formula  symmetry  system  method  remark  result
alpha-MgAgSb  -  substitutional Te on the Sb site (Te_Sb), 1 out of 8  DFT-HSE06  -  energy of substitution 0.09 eV
YAgTe2  P-421m  -  PET-OMat-S (machine-learned potential)  -  atomic volume 29.9 Å3/atom
ZrSeTe  -  substitutional As on the Se site (As_Se) in a sheet, 1 out of 12  r2SCAN+D3(BJ)-ATM  doubtful  vacuum work function 5.40 eV
LaRhNP (100)  #129  d_slab = 5.8 Å  DFT-PBEsol  -  vacuum work function 3.13 eV